Simulation summary

At the rev-vdW-DF2 level, HCN on Si-terminated tetragonal WSi₂(112) with 14.5 preadsorbed Si atoms/nm² (1.24 nm² surface supercell) (remark: an adsorbed state may be short-lived; the search may have missed a lower arrangement of the layer) shows a net Bader charge of the adsorbate of -1.33 e, an adsorbate-induced work function change of -0.09 eV and a highest harmonic wavenumber of the adsorbate of 2880 1/cm. According to DFT (r2SCAN), PbGeSSe in SnS-type monolayer form, Ge and Se up, Pb and S down (displacement switched to the zigzag direction, polar lattice kept) (remark: not checked against measurements) has a total energy with respect to the polar structure of 122.06 meV per 4-atom cell. At the LAK on r2SCAN geometries level, an H atom (of a hydroxyl; nearest O at 0.978 and 1.98 Å; its O has Ga at 1.83 Å (which has 4 O), Ga at 2.03 Å (6 O)) at interstitial H (charge -1; as a hydroxyl; nearest metals Ga at 2.3 Å, Ga at 2.5 Å, Ga at 2.7 Å, Ga at 2.8 Å and Ga at 3.0 Å) in non-crystalline Ga₂O₃ (remark: such values missed their lab check, which had only other elements; a learned potential made the glass; metals trap two of the electrons; includes a lasting rearrangement of the glass) shows a ²H quadrupolar coupling constant (C_Q) of 0.249 MHz and a η (EFG) of 0.13. At the DFT (r2SCAN) level, vacancy-mediated migration of beryllium in ScAl intermetallic (Pm3̄m) (substitutional on the Al site, paired with V_Al) (remark: this method missed its lab check; the whole cell distorts, so it may depend on the cell's size; an upper bound) shows an activation energy for diffusion with a frozen-in vacancy concentration of 2.82 eV.